{"compound": "Al (111) [Fm-3m]/ZnS (111)A [F-43m] stack, fit 2", "method": "r²SCAN+rVV10", "smallest cross-interface atomic separation [Å]": 2.28, "interfacial dipole energy [eV]": -0.794}
{"compound": "Ti2N (210) [P4_2/mnm]/ZnS (110) [F-43m] stack", "method": "r²SCAN+rVV10", "smallest cross-interface atomic separation [Å]": 2.36, "interfacial dipole energy [eV]": -0.802}
{"compound": "R-3m Sb(0001) on P42/mnm GeO2(100)", "method": "r²SCAN+rVV10", "smallest cross-interface atomic separation [Å]": 2.98, "interfacial dipole energy [eV]": -1.48}
{"compound": "Fm-3m TiN(100) on Fm-3m NaBr(100)", "method": "r²SCAN+rVV10", "smallest cross-interface atomic separation [Å]": 3.14, "interfacial dipole energy [eV]": 0.664}